DFT results

We ran PBEsol on Cu2NbTi [P2/m] and found that its density of states within about 0.2 eV of the Fermi energy is 0.818 states/eV per atom.
We ran r2SCAN on a (11-20)-oriented surface of AlSrGe [P-6m2] (film thickness 6.5 Å) and found that its density of states within about 0.2 eV of the Fermi energy is 0.349 states/eV per atom.
We ran PBEsol on a (11-20)-oriented surface of BiGaMg4 [R-3m] (film thickness 7.0 Å) and found that its density of states within about 0.2 eV of the Fermi energy is 0.500 states/eV per atom.
We ran PBE on a (0001) film of Ga3Pt2 (around 10 Å in thickness) and found that its density of states within about 0.2 eV of the Fermi energy is 0.251 states/eV per atom.
We ran LDA on Ga2PSb [P3m1] and found that its density of states within about 0.2 eV of the Fermi energy is 0.056 states/eV per atom.
When a (100) film of HfSi (thickness ~14 Å, Sc replacing the outermost Hf atoms) is calculated with optB88-vdW, the density of states within about 0.2 eV of the Fermi energy is 0.489 states/eV per atom.
We ran PBE on a (111)-oriented surface of awaruite (FeNi3) (film thickness 6.1 Å) and found that its density of states within about 0.2 eV of the Fermi energy is 0.918 states/eV per atom, its electron spin polarization in an energy window around E_F is -71.42 % and its largest atomic spin magnetic moment is 3.017 μB.
We ran PBEsol on a (010) film of Fe2Co (about 8 Å thick ({110} on the underlying cubic axes), with Al for the outermost Fe) and found that its density of states within about 0.2 eV of the Fermi energy is 0.791 states/eV per atom, its electron spin polarization in an energy window around E_F is -32.94 % and its largest atomic spin magnetic moment is 2.296 μB.
We ran WC on a (110)-oriented surface of CoRuSi2 [P4/mmm] (film thickness 8.1 Å) and found that its density of states within about 0.2 eV of the Fermi energy is 0.393 states/eV per atom.
We ran PBE on a (110)-oriented surface of NiFe4 [I4/m] (film thickness 13.5 Å) and found that its density of states within about 0.2 eV of the Fermi energy is 1.052 states/eV per atom, its electron spin polarization in an energy window around E_F is -63.76 % and its largest atomic spin magnetic moment is 2.932 μB.
When the (110) surface of IrCuAl2 [Cmme] (4.3 Å film) is calculated with r2SCAN, the density of states within about 0.2 eV of the Fermi energy is 0.541 states/eV per atom.
We ran PBE on a sheet of ReSTe [P6_3mc] (2-layer slab) and found that its density of states within about 0.2 eV of the Fermi energy is 0.802 states/eV per atom.